Compound & Symmetry & Method & m$_{e}$* (DOS) [m_0] & Effective DOS N$_{c}$ (T = 300 K) [cm^-3] & ΔE to next CB [eV] & Hole effective mass m$_{h}$* [m_0] & Density of states effective mass of holes [m_0] & VB effective density of states at 300 K [cm^-3] \\
\hline
Ta$_{2}$Sb$_{2}$S$_{7}$ & Imm2, no. 44 & r2SCAN+rVV10 & 0.69 & 1.4e+19 & 0.94 & 1.8 & 3.1 & 1.4e+20 \\
tellurium disulfide & Pbcn, no. 60 & r2SCAN+rVV10 & 0.39 & 6.1e+18 & 0.46 & 0.73 & 0.84 & 1.9e+19 \\